Calculated properties

Calculations on hexagonal SrZn2Ga3 (No. 191) with DFT (r2SCAN) yield a position of the reflectivity dip of 560 nm and a reflectance at the dip of 60 %.
Calculations on tetragonal La2Ir4Ge3P (No. 115) with DFT (r2SCAN) yield a position of the reflectivity dip of 470 nm and a reflectance at the dip of 41 %.